Simulation summary

We ran MACE-MPA-0 (machine-learned potential) on CrMo (Pm-3m, #221) and found that its enthalpy of mixing ΔH_mix with respect to pure Im-3m chromium and Im-3m molybdenum is 62.31 meV atom⁻¹.